First-principles data

Formula; Symmetry; Case; Functional; Remark; Result
rock-salt InSe; Fm-3m; -; DFT-LDA; -; volume 23.6 Å3/atom
MgCd2Te3; Pm; -; PBEsol+D3(BJ); -; formation energy per atom -0.39 eV atom⁻¹
Sr2YSbO6; C2/m; -; optB88-vdW; -; formation energy per atom -3.06 eV atom⁻¹
Ba2ZnO2Cl2; C2/m; -; r²SCAN; -; formation energy per atom -2.55 eV atom⁻¹
Ti2PbSnO6; I4mm; -; PET-OMAD-S+D3(BJ) (machine-learned potential); doubtful: it relaxed to a cell whose proportions differ from the given one's by over 8%; "polycrystalline transverse sound velocity 2.832 km s⁻¹; elastic-constant Debye temperature TD 408.3 K"
Al5PSb4; Imm2; -; GGA-PBEsol; doubtful; εs 13.1
TiNBr; R-3m; -1% uniaxial strain along [11-20]; PBEsol+DMFT; -; "largest long-lived d-shell local moment in the paramagnetic state 0.022 μB; largest instantaneous d-shell magnetic moment 1.316 μB"
InB3P3Sb; R3m; -; SOGGA; -; volume 15.9 Å3/atom
PdCs2Se2; Immm; -; HSE; -; computed electronic band gap 1.90 eV
HgCu2SiS4; Pc; +4.5% shear strain between [001] and [010]; r²SCAN; -; computed electronic band gap 0.97 eV
Ru5WSi4; P4/mmm; -; HSE; -; min. optical phonon freq. at Γ (imag. as negative) 39.21 cm-1
Cs2RbTlCl4; I4/mmm; -; PET-OMat-S+D3(BJ) (machine-learned potential); -; volume 38.5 Å3/atom